- LiPbIrH6 (F-43m): LDA frequency of the lowest Γ-point optical mode (negative values denote imaginary frequencies) 58.31 1/cm
- WGa (Cmcm): PBEsol density of states within about 0.2 eV of the Fermi energy 0.659 states/eV per atom, mean Fermi velocity ⟨vF⟩ 4.349 10⁵ m/s
- pyroxene-type BiGaO3: r2SCAN+D3(BJ)-ATM E_f -1.7 eV per atom
- Ag3Al5 (Fmm2): PET-OMAD-S (machine-learned potential) Voigt–Reuss–Hill shear modulus 28.26 GPa, Young's modulus (Voigt–Reuss–Hill average) 77.32 GPa, Voigt-Reuss-Hill Poisson ratio ν_VRH 0.368, vL (polycrystal) 4.790 km s⁻¹, transverse acoustic velocity vT in polycrystalline form 2.190 km s⁻¹, Debye characteristic temperature from elastic data 290.7 K
- ZnAlPSe (R3m): M05 calculated band gap Eg 3.9 eV
- Sn4S5Se3 (Pm): rVV10 Voigt–Reuss–Hill shear modulus 18.95 GPa, Young's modulus (Voigt–Reuss–Hill average) 48.16 GPa, Voigt-Reuss-Hill Poisson ratio ν_VRH 0.271
- Cd6S5Se (C2/m): HISS calculated band gap Eg 1.4 eV
- CuPt-ordered InAlP2 (R3m), -1% uniaxial strain along [0001]: GFN1-xTB (tight binding) volume 24 Å³ per atom